DFT results

- Ag2CdSiS4 (I-42m, #121): PET-OMat-S (machine-learned potential) bulk modulus B 57 GPa
- MgSn5 (P-62m, #189), +1.5% strain applied along the [0001] axis: PET-MAD-S 1.6 (machine-learned potential) (remark: without LO-TO splitting) highest phonon wavenumber at q = 0 (without LO–TO splitting) 146 cm^-1